{"formula": "Ge2STe", "sg": "#11", "case": "(010) surface, film thickness 10.0 Å", "xc": "HSE06 hybrid DFT", "E_surf [J/m2]": 0.21}
{"formula": "intermetallic NiAl2", "sg": "#139", "case": "(100) surface, film thickness 4.0 Å", "xc": "HSE03", "remark": "doubtful: it includes the strain energy of another functional's geometry", "E_surf [J/m2]": 1.54}
{"formula": "CuInSn", "sg": "F-43m", "case": "(110) surface, 4.5 Å film", "xc": "GAM", "remark": "doubtful: it includes the strain energy of another functional's geometry", "E_surf [J/m2]": 0.40}
{"formula": "hafnium tantalum tungsten carbide (HfTa3WC5)", "sg": "#107", "case": "(110) surface, film thickness 6.7 Å", "xc": "DFT (PBEsol)", "E_surf [J/m2]": 1.68}
{"formula": "Y3MnAl3Ge2", "sg": "P-62m", "case": "(10-10) surface, 11.9 Å film", "xc": "HISS", "remark": "not the ground state; doubtful: it includes the strain energy of another functional's geometry", "E_surf [J/m2]": 1.27}
{"formula": "strontium technetium oxide (SrTcO3)", "sg": "#12", "case": "(001) surface, film thickness 8.2 Å", "xc": "MACE-MPA-0+D3(BJ) (machine-learned potential)", "E_surf [J/m2]": 1.16}
{"formula": "Mg6In2N", "sg": "Fm-3m", "case": "(111) surface, 15.3 Å film", "xc": "DFT (PBEsol)", "E_surf [J/m2]": 0.67}
{"formula": "intermetallic AuCu", "sg": "#141", "case": "(110) surface, film thickness 12.0 Å", "xc": "PET-OMAD-S (machine-learned potential)", "E_surf [J/m2]": 1.46}
{"formula": "tantalum niobium nitride (TaNbN2)", "sg": "#189", "case": "(10-10) surface, film thickness 5.9 Å", "xc": "HSE06 hybrid DFT", "remark": "doubtful: it includes the strain energy of another functional's geometry", "E_surf [J/m2]": 3.40}
{"formula": "CoGeTe", "sg": "#61", "case": "(001) surface, film thickness 5.5 Å", "xc": "DFT (PBEsol)", "E_surf [J/m2]": 0.91}
{"formula": "intermetallic Y2ScIn2", "sg": "#127", "case": "(101) surface, film thickness 7.6 Å", "xc": "DFT-LDA", "remark": "doubtful: it includes the strain energy of another functional's geometry", "E_surf [J/m2]": 1.35}
{"formula": "tin germanide (SnGe3)", "sg": "#148", "case": "(11-20) surface, film thickness 15.5 Å", "xc": "BLYP", "remark": "doubtful: it includes the strain energy of another functional's geometry", "E_surf [J/m2]": 0.34}
{"formula": "ZrIrCuAl", "sg": "F-43m", "case": "(110) surface, 6.6 Å film", "xc": "DFT-LDA", "remark": "doubtful: it includes the strain energy of another functional's geometry", "E_surf [J/m2]": 2.08}
{"formula": "Sr2Ag2In", "sg": "C2/c", "case": "(100) surface, 15.4 Å film", "xc": "r2SCAN meta-GGA", "E_surf [J/m2]": 0.60}
{"formula": "lithium silver molybdenum oxide (LiAgMoO4)", "sg": "#82", "case": "(100) surface, film thickness 10.1 Å", "xc": "r2SCAN+rVV10", "E_surf [J/m2]": 0.44}
{"formula": "palladium gold telluride (Pd8Au2Te)", "sg": "#12", "case": "(100) surface, film thickness 20.6 Å", "xc": "HSE06 hybrid DFT", "remark": "doubtful: it includes the strain energy of another functional's geometry", "E_surf [J/m2]": 1.41}
{"formula": "intermetallic LaY5Bi6", "sg": "#12", "case": "(010) surface, film thickness 13.4 Å", "xc": "DFT (PBEsol)", "E_surf [J/m2]": 1.06}
{"formula": "V2MoCr", "sg": "Fm-3m", "case": "(110) surface, 6.3 Å film", "xc": "r2SCAN+rVV10", "E_surf [J/m2]": 3.37}
{"formula": "intermetallic Nb3Rh", "sg": "#225", "case": "(110) surface, film thickness 4.5 Å", "xc": "PET-MAD-S 1.6 (machine-learned potential)", "E_surf [J/m2]": 2.36}
{"formula": "intermetallic Y2Pt6Al", "sg": "#12", "case": "(001) surface, film thickness 6.0 Å", "xc": "HSE06 hybrid DFT", "remark": "doubtful: it includes the strain energy of another functional's geometry", "E_surf [J/m2]": 0.87}
{"formula": "scandium zirconium nitride (ScZr4N4)", "sg": "#87", "case": "(001) surface, film thickness 4.5 Å", "xc": "DFT (PBEsol)", "E_surf [J/m2]": 1.63}
{"formula": "CuIn2AsSe2", "sg": "I-4m2", "case": "(100) surface, 8.4 Å film", "xc": "r2SCAN meta-GGA", "E_surf [J/m2]": 0.48}
{"formula": "Hf2TiMoSi2", "sg": "P21/m", "case": "(100) surface, 13.8 Å film", "xc": "HSE06 hybrid DFT", "remark": "doubtful: it includes the strain energy of another functional's geometry", "E_surf [J/m2]": 2.65}
{"formula": "hafnium silicide (Hf3Si2)", "sg": "#127", "case": "(100) surface, film thickness 17.4 Å", "xc": "HSE06 hybrid DFT", "remark": "doubtful: it includes the strain energy of another functional's geometry", "E_surf [J/m2]": 2.50}